evGW0 from r2SCAN predicts that (H3O)Br in R3m has an evGW0 direct band gap of 7.84 eV.
evGW0 from r2SCAN gives β-Zn2P2O7 in C2/m an evGW0 direct band gap of 8.17 eV.
evGW0 from PBE gives rock salt CaS in Fm-3m an evGW0 direct band gap of 5.47 eV. As measured, it has a smallest direct gap of 5.34 eV (NaCl type, single crystal, 2 K, direct gap at X point).